DFT results

1. atomic N on Cp-precovered Ir(111) (1.9 Cp/nm²), 1.61 nm² surface supercell: optB88-vdW//rev-vdW-DF2 (remark: the same calculation in rev-vdW-DF2 missed its lab check on clean surfaces; the layer has a lower arrangement that the search missed) formation energy (against NH3(g) and H2(g)) 0.57 eV